At the scalar-relativistic CCSD(T) level, an isolated system of one neutral ruthenium atom and one neutral tungsten atom (lowest electronic state found, head-on collision, by centre-of-mass energy) (remark: not checked against measurements; lacks spin-orbit coupling, which matters here; less sure, as one determinant describes the pair poorly) shows an apsis of the collision at 100 eV of 1.149 angstrom.
At the scalar-relativistic MP2 level, an isolated system of one neutral phosphorus atom and one neutral tantalum atom (lowest electronic state found, head-on collision, by centre-of-mass energy) (remark: not checked against measurements; lacks spin-orbit coupling, which matters here; less sure, as one determinant describes the pair poorly) shows an apsis of the collision at 100 eV of 1.040 angstrom.
According to scalar-relativistic CCSD(T), an isolated system of one neutral krypton atom and one neutral lead atom (lowest electronic state found, head-on collision, by centre-of-mass energy) (remark: not checked against measurements) has an apsis of the collision at 300 eV of 0.978 angstrom, an apsis of the collision at 1000 eV of 0.723 angstrom and an apsis of the collision at 3000 eV of 0.524 angstrom.
According to scalar-relativistic LDA, an isolated system of one neutral boron atom and one neutral zirconium atom (lowest electronic state found, head-on collision, by centre-of-mass energy) (remark: not checked against measurements) has an apsis of the collision at 1000 eV of 0.3752 angstrom and an apsis of the collision at 3000 eV of 0.230 angstrom.
At the scalar-relativistic LDA level, an isolated pair of neutral Al and Mo atoms (lowest electronic state found, head-on collision, by centre-of-mass energy) (remark: not checked against measurements) shows an apsis of the collision at 1 eV of 1.824 angstrom, an apsis of the collision at 3 eV of 1.703 angstrom, an apsis of the collision at 10 eV of 1.499 angstrom, an apsis of the collision at 30 eV of 1.268 angstrom, an apsis of the collision at 100 eV of 0.999 angstrom and an apsis of the collision at 300 eV of 0.741 angstrom.
At the scalar-relativistic Hartree-Fock level, an isolated system of one neutral indium atom and one neutral cesium atom (lowest electronic state found, head-on collision, by centre-of-mass energy) (remark: not checked against measurements) shows an apsis of the collision at 1 eV of 2.739 angstrom, an apsis of the collision at 3 eV of 2.407 angstrom, an apsis of the collision at 10 eV of 2.003 angstrom, an apsis of the collision at 30 eV of 1.644 angstrom, an apsis of the collision at 100 eV of 1.287 angstrom and an apsis of the collision at 300 eV of 1.013 angstrom.
At the scalar-relativistic Hartree-Fock level, an isolated system of one neutral fluorine atom and one neutral gold atom (lowest electronic state found, head-on collision, by centre-of-mass energy) (remark: not checked against measurements) shows an apsis of the collision at 1 eV of 1.619 angstrom, an apsis of the collision at 3 eV of 1.526 angstrom, an apsis of the collision at 10 eV of 1.366 angstrom, an apsis of the collision at 30 eV of 1.178 angstrom, an apsis of the collision at 100 eV of 0.942 angstrom and an apsis of the collision at 300 eV of 0.721 angstrom.
According to scalar-relativistic CCSD(T), an isolated system of one neutral hydrogen atom and one neutral tellurium atom (lowest electronic state found, head-on collision, by centre-of-mass energy) (remark: not checked against measurements) has an apsis of the collision at 1000 eV of 0.2062 angstrom and an apsis of the collision at 3000 eV of 0.1101 angstrom.